compound, symmetry, system, functional, result
Co4Li3O8, "R-3m, #166", -, r2SCAN+U, ρ_calc 4.98 g/cm^3; energy relative to the most stable decomposition products 18 meV atom⁻¹
Zn3RuY2, "R-3m, #166", compare: mixture, RPBE against the same mixture, RPBE formation energy with respect to the mixture of competing phases 6 meV atom⁻¹
BeCrB, "Cmcm, #63", -, r2SCAN, ρ_calc 4.66 g/cm^3; energy relative to the most stable decomposition products 81 meV atom⁻¹; cohesive energy 4.72 eV/atom; DOS(E_F) 0.31 per eV per atom
Cs2CuHgO3, Imma, -, r2SCAN, calculated band gap 0.00 eV
PdCs2P2, "Cmcm, #63", -, r2SCAN+rVV10, ρ_calc 4.63 g/cm^3; energy relative to the most stable decomposition products -95 meV atom⁻¹; cohesive energy 3.29 eV/atom
Fe4LaNaP4, "P4/mmm, #123", -, r2SCAN+rVV10, magnetic moment 0.00 μB per atom
Ni3Fe3Ge2, "R3m, #160", -, r2SCAN, ρ_calc 8.67 g/cm^3; energy relative to the most stable decomposition products 42 meV atom⁻¹; cohesive energy 4.60 eV/atom; DOS(E_F) 0.44 per eV per atom
alpha-NaFeO2-type HfSrN2, -, -, HSE06, magnetic moment 0.00 μB per atom